## trigonal CaAl2Ge2 (calcium aluminum germanide) (space group No. 164), uniaxial strain ε = +0.8% along [0001]
GGA-PBE results
near-Fermi-level density of states (DOS, window half-width ≈ 0.2 eV): 0.106 states/eV per atom
E_strain: 0.311 meV atom⁻¹
uniaxial stress (tension positive): 0.653 GPa

## Ti2S3Se, sheet, +2% uniaxial strain along a shortest lattice vector, other dimensions held
LDA results
average nearest-neighbour interatomic distance: 2.385 Å
separation of the outermost nuclei along the surface normal: 3.098 Å
minimum first-shell distance around Ti: 2.334 Å
maximum first-shell Ti–neighbour separation r_max: 2.591 Å